First-principles data

Al1 Ge1 O6 Sb1 (110) in P4₂nm / HSE06, with the vacuum from r2SCAN+rVV10 / IP_HSE06 9.21 eV / HSE06 electron affinity 5.22 eV
O6 W1 Zn3 (001) in I4̄2m / HSE06, as a correction to r2SCAN+rVV10 / IP_HSE06 10.82 eV / E_vac − E_CBM (HSE06, most stable face) 7.25 eV
GeSi15C16 in P3m1, (10-10) surface, against: water / HSE06, as a correction to r2SCAN+rVV10 / IP_HSE06 5.80 eV / HSE06 electron affinity 2.99 eV
Cs8Li5Cu3Te8 in Pm, (100) surface / HSE06, as a correction to r2SCAN+rVV10 (remark: about 1.2 eV less on a face of like energy) / IP_HSE06 3.15 eV / E_vac − E_CBM (HSE06, most stable face) 0.82 eV
Br3 Cs1 In1 (010) in P2₁/c, against: TiO2 / HSE06, as a correction to r2SCAN+rVV10 (remark: about 0.8 eV less on a face of like energy) / IP_HSE06 5.57 eV / HSE06 electron affinity 4.13 eV
Bi1 Lu1 O4 (111) in P4/nbm / HSE06, as a correction to r2SCAN+rVV10 (remark: a learned potential puts a cut that couldn't be used 0.12 J/m² lower) / IP_HSE06 8.18 eV / E_vac − E_CBM (HSE06, most stable face) 5.78 eV
GeNb2Mo2S8 in P21/c, (001) surface / HSE06, as a correction to r2SCAN+rVV10 / IP_HSE06 4.91 eV / HSE06 electron affinity 3.61 eV
calcite-type indium borate (101̄4) in R3̄c, against: InP / HSE06, as a correction to r2SCAN+rVV10 / IP_HSE06 8.45 eV / HSE06 electron affinity 3.66 eV
F8 Ta1 Tl1 (010) in Cmmm / HSE06, as a correction to r2SCAN+rVV10 (remark: about 0.5 eV less on a face of like energy) / IP_HSE06 12.10 eV / HSE06 electron affinity 6.23 eV
O22 Re2 W5 (001) in P1̄ / HSE06, as a correction to r2SCAN+U+rVV10 / IP_HSE06 9.74 eV / E_vac − E_CBM (HSE06, most stable face) 7.24 eV
Al1 Cl4 I5 Sn3 (0001) in P3̄ / HSE06, as a correction to r2SCAN (remark: about 1.7 eV less on a face of like energy) / IP_HSE06 8.25 eV / HSE06 electron affinity 5.51 eV
O4 Pb1 Th1 (001) in P2₁ / HSE06, as a correction to r2SCAN+rVV10 / IP_HSE06 7.16 eV / E_vac − E_CBM (HSE06, most stable face) 4.62 eV